Formula	Space group	System	Functional	Remark	CBM effective mass [m₀]
InSnCrF6	P3	-	rev-vdW-DF2	-	1.25
ZrGeO4	P4/nbm	-	r2SCAN	-	1.20
Ga4AlP3As2	R3m	-	optB88-vdW	-	0.08
copper cadmium gallium sulfide CuCdGaS₃	No. 8	-	r2SCAN+SOC	-	0.14
calcium indium sulfide Ca₂In₂S₅	No. 164	-	rVV10	-	0.17
CsCaSbCl₆	No. 149	-	PBEsol+D3(BJ)	-	1.36
KNa₂Au₃AsP	No. 160	-	HSE06	doubtful	0.25
LaHCl₂	No. 160	-	optB88-vdW	-	3.32
YHSe₂	No. 11	-	LDA	-	1.40
Cd₄SeTe₂S	No. 6	-	r2SCAN	-	0.10
Al₂SiS	No. 122	-	SCAN+rVV10	-	0.34
CdZn₄SeTe₄	No. 160	-	TM	-	0.11
Al₄TeS₅	No. 44	-	OFR2	-	0.45
potassium sodium chromium hydride K₂NaCrH₆	No. 225	-	GAM	-	0.68
TeO₃	No. 12	2D form, 1L nanosheet	N12-SX	-	0.49
Ag₂SiS₃	No. 36	-	r2SCAN	-	0.24